DFT results

r²SCAN run on MgSnTa2O8 in Amm2, -1% (010) biaxial strain finished: hole mass (harmonic mean over directions) = 1.507 m_e
MACE-MPA-0 (machine-learned potential) run on Hf3Nb3C4 in P3m1, at 2.5 GPa finished: volume = 14.1 Å³ per atom